Calculated properties

HSE06 run on alpha-GaGeTe finished: computed band gap = 0.67 eV